DFT results

Formula  Space group  System  Functional  Remark  Specific surface energy [J/m2]
SrNiSi2  R-3m  (10-10) surface, 4.5 Å film  DFT (r2SCAN)  -  1.16
CsBeF3  P212121  (100) surface, 9.6 Å film  DFT (r2SCAN)  doubtful: it includes the strain energy of another functional's geometry  0.29
orthorhombic CrV  Imma, no. 74  (110) surface, 4.7-Å-thick slab  DFT (r2SCAN)  -  3.36
tetragonal Ga₄GeSb₂Te  I-42m, no. 121  (100) surface, 6.0-Å-thick slab  hybrid DFT (HSE06)  -  0.63
trigonal Mg₂CaP₂O₈  P-3, no. 147  (10-11) surface, 7.7-Å-thick slab  HISS  doubtful: it includes the strain energy of another functional's geometry  0.51
monoclinic SbVO₄  P2₁/c, no. 14  (001) surface, 7.7-Å-thick slab  HISS  not the ground state; doubtful: it includes the strain energy of another functional's geometry  2.08
monoclinic AcHO₂  P2₁/m, no. 11  (100) surface, 4.3-Å-thick slab  r²SCAN+D3(BJ)-ATM  doubtful: it includes the strain energy of another functional's geometry  0.63
In2PSb  Amm2  (110) surface, 6.4 Å film  DFT-LDA  doubtful: it includes the strain energy of another functional's geometry  0.51